First-principles data

RbPF₆ (R3̄) by r²SCAN+rVV10 → ΔEf -3.07 eV/atom
Y3Fe2Mo2O13 (P1) by r²SCAN+U → magnetic moment 0.05 Bohr magnetons per atom
RbKCa₂P₂ (P4/nmm) by r²SCAN+rVV10 → ΔEf -0.97 eV/atom
Mg₃Cl₅F (P31m) by r²SCAN+rVV10 → ΔEf -2.45 eV/atom
LiAl(CN₂)₂ (C2/c) by DFT (r2SCAN) → V/N 9.9 Å3/atom
BaBi₂O₂F₄ (I4/mmm) by hybrid DFT (HSE06) → calculated energy band gap 4.06 eV
MgCdTe₂ (Pmc2₁) by r²SCAN+rVV10 → volumetric mass density 4.78 g/cm3, E_compound − E_competing phases 4 meV per atom, cohesive energy 2.81 eV/atom
HfSn₂O₆ (Pnnm) by DFT (r2SCAN) → calculated energy band gap 2.64 eV